crystal, space group, functional, cell volume per atom [A^3/atom]
Cd1 Cl6 Cs2 Sn1, Fm-3m, WC, 31.2
Al1 Co1 Ni1 Ti1, Pmmm, EAM (force field), 13.9